Simulation summary

Calculations on a single Au atom adsorbed on the Co(0001) surface at a biaxial tensile strain of 1.5% with RPBE yield a shortest distance to an Co atom at the most stable adsorption site of 2.60 Å, a vertical adatom height in the most favourable adsorption site, referenced to the clean surface's outermost atom of 2.14 Å, a q_Bader at the most stable adsorption site of -0.35 e, an adatom spin moment magnitude (Hirshfeld) at the preferred adsorption site of 0.11 μ_B and an energy in the hcp hollow less that in the fcc hollow of -0.033 eV.